Simulation summary

1. surface reaction Ta(HN(CH3)2)(NH2)(ads) → Ta(NH2)(ads) + HN(CH3)2(ads) on N-terminated ε-TaN(10-11): r2SCAN+rVV10//rev-vdW-DF2 (remark: this method puts whole depositions too far uphill) reaction energy (each species adsorbed separately) -0.23 eV
2. W(110) with 0.9 Cl per nm² on its terrace, etch step *WO2 + *Cl → WO2Cl(g) (the W is an adatom, and takes Cl from the terrace), 1.13 nm² cell: r2SCAN+rVV10 (remark: not checked against measurements; the open-shell product is less sure) reaction energy (to the separated products) 6.26 eV, desorption energy of the gaseous product 5.57 eV, desorption energy of the gaseous product (from its lowest adsorbed form found) 5.66 eV
3. dissociation step *SiBr2(CH3)2 → *SiBr2CH3 + *CH3 on the (110) facet of Mo: optB88-vdW//rev-vdW-DF2 (remark: not checked against measurements) reaction energy (each species adsorbed separately) -0.11 eV
4. Si3H8* dissociation to SiH3SiH2* + SiH3* on Si-terminated MoSi2(112) (tetragonal phase): optB88-vdW//rev-vdW-DF2 (remark: not checked against measurements) reaction energy (each species adsorbed separately) -1.29 eV
5. the reaction AlH(CH3)Cl* → AlH(CH3)* + Cl* on Al-terminated Al3Ta(110): optB88-vdW//rev-vdW-DF2 (remark: this method puts whole depositions too far uphill) reaction energy (each species adsorbed separately) 0.47 eV
6. amorphous InGaZnO4 surface bearing 6.9 OH groups per nm², reaction O-H* + O-SiH3* → (O)2SiH2* + H2 (later ligand exchange; following O-H* + SiH3(NiPr2) → O-SiH3* + HNiPr2; the grafted Si is bonded to one O of the surface), 1.16 nm² cell: ωB97M-V//r2SCAN+rVV10 (remark: not checked against measurements; may be largely strain; one patch of a glass that a learned potential made) reaction energy (to the separated products) -0.70 eV, reaction energy (to the adsorbed products, before desorption) -0.79 eV, desorption energy of the gaseous product 0.09 eV
7. H/Si(001)-(2×1) with one As atom at the nearest like surface site not directly bonded to the active site, reaction H* + H* → H2(g) (recombinative desorption) at neighbouring atoms of two dimers in one row (Si-H and Si-H), no H on As, 2.36 nm² cell: rev-vdW-DF2//r2SCAN+rVV10 (remark: not checked against measurements) reaction energy (to the separated products) 2.24 eV, reaction energy (to the adsorbed products, before desorption) 2.16 eV, desorption energy of the gaseous product 0.08 eV
8. the reaction Ru(EtCp)(dmpd)* → Ru(cyclo[C(CH2CH2)CHCHCHCH])(dmpd)* + H* on Ru(10-11), dmpd: 2,4-dimethylpentadienyl: RPBE//rev-vdW-DF2 (remark: this method puts whole depositions too far uphill) reaction energy (each species adsorbed separately) -2.30 eV
9. amorphous WO3 with an OH density of 4.1 nm⁻², as a model of native W oxide, reaction [C2H5O]* + MoO2Cl2 → Cl* + [C2H5O]MoO2Cl at a full inhibitor layer of ethanol (bound by EtOH + OH* → C2H5O* + H2O; 3.4 per nm²), 1.46 nm² cell: ωB97M-V//r2SCAN+rVV10 (remark: not checked against measurements; one patch of a glass that a learned potential made) reaction energy (from the separated reactants to the separated products) 1.72 eV
10. surface reaction TiF(ads) → Ti(ads) + F(ads) on Al-terminated Al3Ti(110): rev-vdW-DF2 (remark: this method puts whole depositions too far uphill) reaction energy (each species adsorbed separately) 0.85 eV
11. reaction Al(CH3CH(CH2)CH3)2(Cp)* → Al(CH3CH(CH2)CH3)(Cp)* + CH3CH(CH2)CH3* on Al-terminated θ-CuAl2(001): r2SCAN+rVV10//rev-vdW-DF2 (remark: this method puts whole depositions too far uphill; a bond is so stretched that an adsorbate may be little more than its pieces) reaction energy (each species adsorbed separately) -0.24 eV
12. SiBrCl(ads) → SiBr(ads) + Cl(ads) on TiSi(210) (Si termination, b < c < a setting): r2SCAN+rVV10//rev-vdW-DF2 (remark: not checked against measurements) reaction energy (each species adsorbed separately) 0.04 eV